First-principles data

compound & symmetry & theory & result \\
\hline
δ-Ni2Al3 & P-3m1 & DFT (r2SCAN) & volume per atom 14 Å^3/atom \\
K₄RuO₅ & C2, no. 5 & DFT (r2SCAN) & bulk modulus K 31 GPa \\